Formula & Space group & System & Method & Remark & Result \\
\hline
orthorhombic YbLaO$_{3}$ & No. 62 & - & r²SCAN & doubtful & ΔE$_{f}$ -3.46 eV per atom \\
vanadium oxide VO & No. 166 & - & HSE06 & - & density of states within about 0.2 eV of the Fermi energy 0.517 states/eV per atom; mean Fermi velocity ⟨v$_{F}$⟩ 6.093 10⁵ m/s \\
iridium silicide IrSi & No. 14 & (010) surface, 6.8 Å slab & r²SCAN & - & density of states within about 0.2 eV of the Fermi energy 0.292 states/eV per atom \\
V-Mn-Mo compound V$_{2}$MnMo & No. 123 & - & r²SCAN & - & calculated band gap 0.00 eV \\